Nb6TeS (Pm-3), 1/1 superlattice
functional: PBEsol+DMFT
maximum dynamically screened moment of a d shell in the paramagnetic state: 0.092 Bohr magnetons
max. d-shell μ_inst: 1.727 Bohr magnetons
quasiparticle mass enhancement factor m*/m_b: 1.091